Calculated properties

Compound; Symmetry; Theory; Remark; Calculated band gap [eV]
Ag₂HgSiTe₂Se₂; Fmm2, orthorhombic; HSE06; -; 0.64
LiTa₂SbO₈; Cmmm, orthorhombic; HSE06; -; 4.07
francium radium zinc fluoride FrRa₂Zn₂F₉; R3m, rhombohedral; HSE06; -; 6.97
lithium protactinium chloride LiPaCl₆; C2/m, monoclinic; r²SCAN+rVV10; -; 2.77
RaCoPoO₆; C2, monoclinic; HSE06; -; 3.05
actinium mercury fluoride Ac₂HgF₈; C2/m, monoclinic; r2SCAN; -; 4.05
Fr₂RbCmCl₆; Fm-3m, cubic; HSE06; -; 5.70
spinel Yb₂MnSe₄; -; HSE06; -; 1.13
C₆H₄N₂O; P2₁/c, monoclinic; HSE06; -; 3.38
lithium tungsten fluoride LiWF₆; P-1, triclinic; HSE06; -; 2.03
Tl3LaEr2Te6; C2/m; HSE06; 4f levels left out; 1.09
yttrium bismuth oxide YBi₁₅O₂₄; Pm, monoclinic; HSE06; -; 2.56
C10H9Cl2NO3; P-1; HSE06; -; 4.81
thallium silver protactinium telluride Tl₂AgPaTe₄; P2/m, monoclinic; r²SCAN+rVV10; -; 0.29
intermetallic CoRuIr₃; C2/m, monoclinic; r2SCAN; -; 0.00
KFe(SO₄)₂; P-3, trigonal; r²SCAN+U; -; 2.61